Calculated properties

crystal  space group  theory  remark  bulk over shear modulus  longitudinal sound speed [km/s]  transverse sound speed [km/s]  mean sound speed [km/s]  Debye temperature [K]  minimum lattice thermal conductivity [W/(m K)]
CaGeSiO5  C2/c  r2SCAN  -  2.29  7.65  4.02  4.49  605  1.8
BaSr3Cu4  P3m1  r²SCAN+rVV10  metallic, and in good metals electrons carry most of the heat  2.36  2.97  1.54  1.73  163  0.34